## SrMn2F6 (space group P-31m)
BEEF-vdW results
electron effective mass m*: 0.55 mₑ

## VCu3S3Se (space group R3m, rhombohedral)
r²SCAN+SOC results
electron effective mass m*: 1.76 mₑ

## Ca4BiTe2I (space group I4/mmm)
HLE16 results
electron effective mass m*: 0.52 mₑ

## ordered AlSe0.5S0.5 (space group P2/m, monoclinic)
PBEsol results
electron effective mass m*: 0.94 mₑ

## Ba2SbH (space group P4/nmm, tetragonal)
PBEsol results
electron effective mass m*: 0.18 mₑ

## ordered Mg0.25Zn0.25Cd0.5S0.75Se0.25 (space group Cm, monoclinic)
PBEsol results
electron effective mass m*: 0.14 mₑ

## Sn2ZnBeSb3P (space group P1, triclinic)
r²SCAN results
electron effective mass m*: 0.18 mₑ

## Al6As5Sb (space group C222)
LDA results
electron effective mass m*: 0.18 mₑ

## BiGa2Rh4Nb4Sb (space group I-4, tetragonal)
HSEsol results
remark: doubtful
electron effective mass m*: 0.25 mₑ

## Al6GaAs5P2 (space group R3m, rhombohedral)
PBEsol results
electron effective mass m*: 0.32 mₑ

## ordered Mg0.8Zn0.2O (space group Immm, orthorhombic)
PBEsol results
electron effective mass m*: 0.33 mₑ

## AgLuSrSe3 (space group Cmcm, orthorhombic)
HSE06 results
electron effective mass m*: 0.56 mₑ

## BiCs4AsSb4 (space group Fmm2, orthorhombic)
PBEsol results
remark: doubtful: the gap is so narrow that the bands may be inverted
electron effective mass m*: 0.45 mₑ

## PbSrF6 (space group P312, trigonal)
PBEsol results
electron effective mass m*: 1.04 mₑ

## CrGa2N3 (space group C2/m, monoclinic)
HSE06 results
electron effective mass m*: 0.36 mₑ

## GaAl2As3 (space group R3, rhombohedral)
PBEsol results
electron effective mass m*: 0.10 mₑ